Calculations on Mo1 Si2 Ti2 (P4/mbm, no. 127) with r²SCAN yield a volume of 15 Å^3/atom.

Calculations on C1 La2 N3 Th2 (R-3m, no. 166) with r²SCAN yield a volume of 19 Å^3/atom.

Calculations on As1 Mo1 Na1 (R-3, no. 148) with r2SCAN+rVV10 yield a volume of 21 Å^3/atom.

Calculations on Ge11 O24 Pd1 (C2/c, no. 15) with r2SCANh yield a volume of 9 Å^3/atom.

Calculations on La1 Na1 O15 Sr3 Ti5 (I-42m, no. 121) with r²SCAN yield a volume of 12 Å^3/atom.

With r²SCAN, we obtain for C2 Ga1 Zr3 (P63/mmc, no. 194) a volume of 16 Å^3/atom.

Calculations on In1 O6 Ru1 Sr2 (Cm, no. 8) with r²SCAN yield a volume of 14 Å^3/atom.

Calculations on Cu2 Ge1 O4 Zn1 (P2/c, no. 13) with r²SCAN yield a volume of 11 Å^3/atom.

Calculations on N1 Pa1 S1 (Pnma, no. 62) with optB86b-vdW yield a volume of 16 Å^3/atom.

With r2SCAN+rVV10, we obtain for Ga1 Mo2 Ta1 Te3 (P21/m, no. 11) a volume of 25 Å^3/atom.

With r²SCAN, we obtain for Hf1 Mg1 N6 Zr4 (P-3m1, no. 164) a volume of 12 Å^3/atom.

With r²SCAN, we obtain for V2Tc2Si (I4/mmm) a volume of 13 Å^3/atom.

With r2SCAN+rVV10, we obtain for Cs3 O10 Sr2 Ta3 (I4/m, no. 87) a volume of 24 Å^3/atom.

Calculations on Si1 W1 (P4/mmm, no. 123) with r²SCAN yield a volume of 14 Å^3/atom.

With r²SCAN, we obtain for Be1 Mo1 N2 (P63mc, no. 186) a volume of 9 Å^3/atom.

Calculations on S3 Sc1 Y1 (R3c, no. 161) with r²SCAN yield a volume of 23 Å^3/atom.